Computed values

At the G0W0@ωB97X-D3(BJ)//ωB97X-D3(BJ) level, gaseous ZrCl3(hmds) (name: (bis(trimethylsilyl)amido)trichlorozirconium) (remark: not checked against measurements) shows a binding energy of occupied level 19 (counted from the highest, with levels of like energy grouped) of 22.3 eV, a binding energy of occupied level 20 (counted from the highest, with levels of like energy grouped) of 22.9 eV, a binding energy of occupied level 21 (counted from the highest, with levels of like energy grouped) of 23.3 eV, a binding energy of occupied level 22 (counted from the highest, with levels of like energy grouped) of 24.0 eV, a binding energy of occupied level 23 (counted from the highest, with levels of like energy grouped) of 24.2 eV and a binding energy of occupied level 24 (counted from the highest, with levels of like energy grouped) of 25.0 eV. At the G0W0@ωB97X-D3(BJ)//ωB97X-D3(BJ) level, gaseous Ta(NtBu)(NMe2) (name: (tert-butylimido)(dimethylamido)tantalum) (remark: not checked against measurements) shows a binding energy of occupied level 19 (counted from the highest, with levels of like energy grouped) of 22.4 eV, a binding energy of occupied level 20 (counted from the highest, with levels of like energy grouped) of 23.3 eV, a binding energy of occupied level 21 (counted from the highest, with levels of like energy grouped) of 26.3 eV and a binding energy of occupied level 22 (counted from the highest, with levels of like energy grouped) of 27.7 eV. At the G0W0@ωB97X-D3(BJ)//ωB97X-D3(BJ) level, gaseous BCl(NEtMe) (name: chloro(ethylmethylamido)boron) (remark: not checked against measurements) shows a binding energy of occupied level 19 (counted from the highest, with levels of like energy grouped) of 24.4 eV, a binding energy of occupied level 20 (counted from the highest, with levels of like energy grouped) of 25.3 eV and a binding energy of occupied level 21 (counted from the highest, with levels of like energy grouped) of 28.6 eV.